Crystal & Symmetry & System & experiment & Method & Remark & Magnetic moment [μB/atom] \\
\hline
rhombohedral Nb$_{4}$W$_{2}$CoAl & R$\bar{3}$m & - & - & HSE06 & - & 0.23 \\
orthorhombic MoTlO$_{4}$ & Cmmm & - & - & HSEsol & - & 0.17 \\
D019 Fe3Ge & P63/mmc & spins 90° spiral & Fe3Ge (hexagonal D0_19 (ε), P63/mmc): saturation moment per atom 1.65 μB (0 K) & PBEsol & - & 0.00 \\
tetragonal WCoNi$_{2}$Ge$_{2}$ & P4mm & on the lattice of WPdNi2Ge2 & - & optPBE-vdW & - & 0.22 \\
tetragonal Fe$_{2}$WCSn & P4/mmm & on the lattice of Fe2CrCSn & - & WC & - & 0.65 \\
cubic MnRh$_{2}$Ga & Fm$\bar{3}$m & spins parallel & - & r²SCAN & - & 1.09 \\
hexagonal FeCoPt & P6$_{3}$/mmc & at 1.5 GPa & - & mBEEF & - & 1.71 \\
orthorhombic CrAl$_{2}$TeO$_{8}$ & No. 65 & - & - & HSE06 & - & 0.17 \\
orthorhombic IrCo$_{6}$Ni$_{5}$ & Cmmm & +4.5% uniaxial strain along [001], other dimensions held & - & r²SCAN & - & 1.33 \\
monoclinic MgNi$_{2}$O$_{3}$ & C2/c & - & - & optPBE-vdW & not the ground state & 0.65 \\
Co3PtNi2 & P2/m & +2.25% uniaxial strain along [010] & - & LDA & - & 1.11 \\
orthorhombic Mn$_{3}$Al$_{5}$ & Cmmm & - & - & PBEsol & - & 0.00 \\
orthorhombic CrBrI$_{2}$ & Ama2 & - & - & rev-vdW-DF2+U & not the ground state & 0.75 \\
trigonal InCdCrBr$_{6}$ & P312 & - & - & PBEsol & - & 0.33 \\
tetragonal YMnRh$_{2}$ & P4/mmm & - & - & SCAN & - & 1.19 \\
hexagonal NaFeH$_{3}$ & P6$_{3}$/mmc & spins up-down-up-down & - & AM05 & - & 0.00 \\
monoclinic VSn$_{2}$PtS$_{8}$ & P2/m & -3.6% uniaxial strain along [100] & - & vdW-DF-cx & - & 0.08 \\
rhombohedral Co$_{3}$CuAl$_{3}$ & R3m & +3% uniaxial strain along [0001], other dimensions held & - & HSE06 & - & 0.74 \\
orthorhombic Mg$_{3}$MnO$_{4}$ & Pmmm & +1.6% biaxial strain in the (010) plane & - & HSE06 & - & 0.00 \\
orthorhombic VFeAs2 & Pmc21 & parallel spin alignment & - & PBEsol & - & 0.28 \\
cubic ordered PuAs$_{0.75}$P$_{0.25}$ & Pm$\bar{3}$m & +0.5% biaxial strain in the (001) plane & - & r²SCAN & doubtful: the cells may be in different spin or electronic states, so their differences needn't come from the stated change & 2.50 \\
monoclinic MnPd$_{10}$ & C2/m & - & - & PBEsol & - & 0.45 \\
tetragonal LaCoPtSi$_{2}$ & P4/nmm & spins ferromagnetic & - & r²SCAN & - & 0.14 \\
Pt4Co2PdNi & Amm2 & - & - & BLYP & - & 0.77 \\